Computed values

With r2SCAN+rVV10, we obtain for La,F-codoped polar orthorhombic Hf0.5Zr0.5O2 (Pca2₁) with La on 3.12% of cation sites and F on 1.56% of anion sites (fully relaxed, single Zr16Hf15LaO63F SQS) a Bader charge of O (average) of -1.35 e.